| Formula | Symmetry | Theory | Result |
|---|---|---|---|
| RbLiF2 | P4/nmm | r2SCAN | D_calc 3.15 g/cc; cohesive energy 3.92 eV atom⁻¹ |
| LiMn2AsS | P4mm | r2SCAN | D_calc 3.72 g/cc; cohesive energy 3.61 eV atom⁻¹ |
| KNaO | Fddd | r2SCAN | D_calc 2.43 g/cc; cohesive energy 2.80 eV atom⁻¹ |
| CrReO4F2 | P1 | r2SCAN+U | D_calc 5.75 g/cc; energy above the convex hull of competing phases 8 meV atom⁻¹ |